Crystal, Case, Theory, Remark, Core-level O 1s binding-energy shift (relative to its element's mean in the defect-free film) [eV]
reduced-density amorphous InGaZnO4 (ρ = 5.53 g cm⁻³), "O atom (neighbours Zn at 1.88 Å (which has 3 O), Ga at 1.89 Å (4 O), Zn at 2.07 Å (4 O), Zn at 2.09 Å (4 O); 2.21 Å from the defect) at an O vacancy (charge +2; the missing O was bonded to 2 Ga and 3 Zn; nearest metals Zn at 2.1 Å, Ga at 2.2 Å, Zn at 2.4 Å, Zn at 2.4 Å and Ga at 2.8 Å)", r²SCAN ΔSCF, "not checked against measurements; a learned potential made the glass; includes a lasting rearrangement of the glass; without the cell's charged background, about 0.2 eV higher per unit of positive charge", 1.09